Formula & System & Functional & Remark & Result \\
\hline
low-density amorphous InGaZnO$_{4}$ (5.24 g/cm³) & O atom (neighbours Ga at 1.93 Å (which has 4 O), Zn at 1.97 Å (4 O), Zn at 2.01 Å (4 O), In at 2.33 Å (4 O); 3.27 Å from the defect) at an O vacancy holding one H (charge 0; as H on metal; the missing O was bonded to 1 In, 1 Ga and 1 Zn; nearest metals Ga at 1.9 Å, Zn at 2.3 Å, In at 2.3 Å, Zn at 2.7 Å and In at 3.2 Å) & HSE06 on r²SCAN geometries & a learned potential made the glass; it may ionize in a larger cell; this form is never the stable one in HSE06 & site-projected s spin magnetisation (PAW sphere) 0.014 electrons; spin-up minus spin-down p occupancy of the atom's PAW sphere 0.064 electrons \\
amorphous indium gallium zinc oxide with an atomic ratio of In:Ga:Zn = 3:1:2 & O atom (neighbours Zn at 1.92 Å (which has 4 O), Zn at 2.07 Å (5 O), In at 2.15 Å (5 O), In at 2.24 Å (6 O); 2.36 Å from the defect) with the most spin in its sphere at interstitial H (charge 0; as H on metal; nearest metals Zn at 1.7 Å, In at 1.9 Å, In at 2.8 Å, Zn at 2.9 Å and Zn at 3.0 Å) & LAK on r²SCAN geometries & a learned potential made the glass; the structure isn't a minimum in HSE06; this form is never the stable one in HSE06 & site-projected s spin magnetisation (PAW sphere) 0.004 electrons; spin-up minus spin-down p occupancy of the atom's PAW sphere 0.166 electrons \\
amorphous In-Zn mixed oxide with a molar In-to-Zn ratio of 1:1 & In atom (neighbours O at 2.12, 2.12, 2.21 and 2.24 Å; nearest metal In at 3.13 Å; 2.05 Å from the defect) at an O vacancy (charge +1; the missing O was bonded to 3 In; nearest metals In at 1.9 Å, In at 2.1 Å, In at 2.7 Å, Zn at 3.0 Å and Zn at 3.3 Å) & HSE06 on r²SCAN geometries & a learned potential made the glass; this form is never the stable one in HSE06 & site-projected s spin magnetisation (PAW sphere) 0.050 electrons; spin-up minus spin-down p occupancy of the atom's PAW sphere 0.053 electrons; net spin of d character in the atom's projector augmented-wave sphere 0.010 electrons \\
amorphous In-Ga oxide (In:Ga = 1:5) & Ga atom (neighbours O at 1.88, 1.89, 1.97 and 2.02 Å; H at 1.68 Å; nearest metal Ga at 2.96 Å; 1.68 Å from the defect) at an O vacancy holding two H (charge +1; as two H on metals; the missing O was bonded to 1 In and 3 Ga; nearest metals Ga at 2.1 Å, Ga at 2.3 Å, In at 2.3 Å, Ga at 2.9 Å and In at 3.6 Å) & LAK on r²SCAN geometries & a learned potential made the glass; the structure isn't a minimum in HSE06; this form is never the stable one in HSE06 & site-projected s spin magnetisation (PAW sphere) 0.001 electrons; spin-up minus spin-down p occupancy of the atom's PAW sphere 0.002 electrons; net spin of d character in the atom's projector augmented-wave sphere 0.000 electrons \\
amorphous indium gallium zinc oxide with an atomic ratio of In:Ga:Zn = 2:1:1 & In atom (neighbours O at 2.12, 2.16, 2.17 and 2.26 Å; nearest metal In at 3.16 Å; 1.87 Å from the defect) with the most spin in its sphere at an O vacancy (charge +1; the missing O was bonded to 2 In and 1 Ga; nearest metals In at 1.9 Å, Ga at 2.2 Å, In at 2.2 Å, Zn at 3.8 Å and In at 3.9 Å) & LAK on r²SCAN geometries & a learned potential made the glass; this form is never the stable one in HSE06 & site-projected s spin magnetisation (PAW sphere) 0.124 electrons; spin-up minus spin-down p occupancy of the atom's PAW sphere 0.106 electrons; net spin of d character in the atom's projector augmented-wave sphere -0.003 electrons \\
amorphous indium gallium zinc oxide with an atomic ratio of In:Ga:Zn = 4:2:3 & O atom (neighbours Ga at 1.84 Å (which has 3 O), Zn at 1.97 Å (4 O), In at 2.11 Å (5 O), In at 2.63 Å (6 O); 2.82 Å from the defect) at an O vacancy (charge +1; the missing O was bonded to 1 In, 1 Ga and 1 Zn; nearest metals Ga at 1.7 Å, In at 2.0 Å, Zn at 2.3 Å, In at 3.2 Å and Zn at 3.4 Å) & LAK on r²SCAN geometries & a learned potential made the glass; this form is never the stable one in HSE06 & site-projected s spin magnetisation (PAW sphere) 0.003 electrons; spin-up minus spin-down p occupancy of the atom's PAW sphere 0.055 electrons \\
amorphous indium gallium zinc oxide with an atomic ratio of In:Ga:Zn = 5:1:6 & In atom (neighbours O at 2.11, 2.12, 2.13, 2.16, 2.33 and 2.39 Å; nearest metal Zn at 3.03 Å; 4.4 Å from the defect) at an O vacancy (charge +1; the missing O was bonded to 2 In, 1 Ga and 1 Zn; nearest metals Ga at 1.8 Å, In at 2.0 Å, Zn at 2.4 Å, In at 2.7 Å and In at 3.6 Å) & HSE06 on r²SCAN geometries & a learned potential made the glass; this form is never the stable one in HSE06 & site-projected s spin magnetisation (PAW sphere) 0.004 electrons; spin-up minus spin-down p occupancy of the atom's PAW sphere 0.004 electrons; net spin of d character in the atom's projector augmented-wave sphere 0.001 electrons \\
amorphous Ga-Zn mixed oxide with a molar Ga-to-Zn ratio of 1:2 & Zn atom (neighbours O at 1.94, 1.95, 1.96 and 1.97 Å; nearest metal Ga at 2.95 Å; 5.21 Å from the defect) at an O vacancy holding one H (charge 0; as H on metal; the missing O was bonded to 1 Ga and 3 Zn; nearest metals Ga at 2.0 Å, Zn at 2.0 Å, Zn at 2.3 Å, Zn at 2.6 Å and Ga at 3.5 Å) & HSE06 on r²SCAN geometries & a learned potential made the glass; this form is never the stable one in HSE06 & site-projected s spin magnetisation (PAW sphere) 0.004 electrons; spin-up minus spin-down p occupancy of the atom's PAW sphere 0.004 electrons; net spin of d character in the atom's projector augmented-wave sphere 0.002 electrons \\
Ga$_{2}$O$_{3}$ with an amorphous structure & Ga atom (neighbours O at 1.84, 1.84 and 1.85 Å; nearest metal Ga at 3.03 Å; 1.67 Å from the defect) with the most spin in its sphere at an O vacancy (charge +1; the missing O was bonded to 3 Ga; nearest metals Ga at 1.7 Å, Ga at 1.9 Å, Ga at 2.1 Å, Ga at 3.0 Å and Ga at 3.5 Å) & DFT-r2SCAN & a learned potential made the glass; this form is never the stable one in HSE06 & site-projected s spin magnetisation (PAW sphere) 0.089 electrons; spin-up minus spin-down p occupancy of the atom's PAW sphere 0.095 electrons; net spin of d character in the atom's projector augmented-wave sphere 0.010 electrons \\
amorphous indium gallium zinc oxide with an atomic ratio of In:Ga:Zn = 2:2:1 & Ga atom (neighbours O at 1.82, 1.83, 1.88 and 1.92 Å; nearest metal Ga at 3.08 Å; 2.44 Å from the defect) at interstitial H (charge 0; as H on metal; nearest metals In at 2.3 Å, Ga at 2.3 Å, In at 2.4 Å, Ga at 2.4 Å and Ga at 2.9 Å) & DFT-r2SCAN & a learned potential made the glass; this form is never the stable one in HSE06 & site-projected s spin magnetisation (PAW sphere) -0.003 electrons; spin-up minus spin-down p occupancy of the atom's PAW sphere -0.004 electrons; net spin of d character in the atom's projector augmented-wave sphere -0.001 electrons \\
amorphous In-Ga mixed oxide with a molar In-to-Ga ratio of 1:1 & In atom (neighbours O at 2.05, 2.05, 2.12, 2.19 and 2.20 Å; nearest metal Ga at 3.13 Å; 2.35 Å from the defect) at an O vacancy (charge +1; the missing O was bonded to 1 In and 2 Ga; nearest metals Ga at 1.8 Å, Ga at 1.9 Å, In at 2.3 Å, In at 3.5 Å and Ga at 3.6 Å) & DFT-r2SCAN & a learned potential made the glass; this form is never the stable one in HSE06 & site-projected s spin magnetisation (PAW sphere) -0.001 electrons; spin-up minus spin-down p occupancy of the atom's PAW sphere 0.000 electrons; net spin of d character in the atom's projector augmented-wave sphere 0.002 electrons \\
amorphous Ga-Zn mixed oxide with a molar Ga-to-Zn ratio of 1:5 & H atom (neighbours Zn at 1.58 Å (which has 2 O), Ga at 1.85 Å (4 O); nearest O at 2.48 and 2.56 Å) at an O vacancy holding one H (charge 0; as H on metal; the missing O was bonded to 1 Ga and 3 Zn; nearest metals Ga at 1.7 Å, Zn at 2.1 Å, Zn at 2.1 Å, Zn at 2.5 Å and Ga at 3.2 Å) & DFT-r2SCAN & a learned potential made the glass; this form is never the stable one in HSE06 & site-projected s spin magnetisation (PAW sphere) 0.011 electrons \\
amorphous indium gallium zinc oxide with an atomic ratio of In:Ga:Zn = 1:3:6 & Ga atom (neighbours O at 1.82, 1.83, 1.87 and 1.87 Å; nearest metal Ga at 2.95 Å; 2.91 Å from the defect) at interstitial H (charge 0; as H on metal; nearest metals Zn at 1.8 Å, Zn at 1.8 Å, Ga at 2.9 Å, Ga at 2.9 Å and Zn at 3.2 Å) & LAK on r²SCAN geometries & a learned potential made the glass; the structure isn't a minimum in HSE06; this form is never the stable one in HSE06 & site-projected s spin magnetisation (PAW sphere) -0.001 electrons; spin-up minus spin-down p occupancy of the atom's PAW sphere -0.002 electrons; net spin of d character in the atom's projector augmented-wave sphere 0.000 electrons \\
amorphous indium gallium zinc oxide with an atomic ratio of In:Ga:Zn = 1:2:1 & O atom (neighbours Ga at 1.82 Å (which has 4 O), In at 2.21 Å (4 O), In at 2.24 Å (6 O); 4.9 Å from the defect) at an O vacancy holding one H (charge 0; as H on metal; the missing O was bonded to 1 In and 2 Ga; nearest metals Ga at 1.9 Å, Ga at 1.9 Å, Zn at 3.0 Å, Ga at 3.1 Å and Ga at 3.2 Å) & LAK on r²SCAN geometries & a learned potential made the glass; this form is never the stable one in HSE06 & site-projected s spin magnetisation (PAW sphere) 0.007 electrons; spin-up minus spin-down p occupancy of the atom's PAW sphere 0.050 electrons \\
amorphous In-Ga-Zn oxide (In:Ga:Zn = 1:4:1) & Zn atom (neighbours O at 1.90, 1.92, 2.00 and 2.23 Å; H at 1.76 Å; nearest metal Zn at 2.82 Å; 1.76 Å from the defect) at interstitial H (charge 0; as H on metal; nearest metals Zn at 1.7 Å, Zn at 1.8 Å, Ga at 2.9 Å, Ga at 3.0 Å and In at 3.1 Å) & DFT-r2SCAN & a learned potential made the glass; the structure isn't a minimum in HSE06; this form is never the stable one in HSE06 & site-projected s spin magnetisation (PAW sphere) -0.010 electrons; spin-up minus spin-down p occupancy of the atom's PAW sphere 0.010 electrons; net spin of d character in the atom's projector augmented-wave sphere 0.063 electrons \\
amorphous indium gallium zinc oxide with an atomic ratio of In:Ga:Zn = 1:1:2 & In atom (neighbours O at 2.08, 2.11, 2.14, 2.15 and 2.23 Å; nearest metal Zn at 3.06 Å; 4.76 Å from the defect) at an O vacancy (charge +1; the missing O was bonded to 2 In, 1 Ga and 1 Zn; nearest metals Ga at 1.9 Å, In at 2.1 Å, Zn at 2.5 Å, In at 2.7 Å and Ga at 3.0 Å) & HSE06 on r²SCAN geometries & a learned potential made the glass; this form is never the stable one in HSE06 & site-projected s spin magnetisation (PAW sphere) 0.005 electrons; spin-up minus spin-down p occupancy of the atom's PAW sphere 0.004 electrons; net spin of d character in the atom's projector augmented-wave sphere 0.001 electrons \\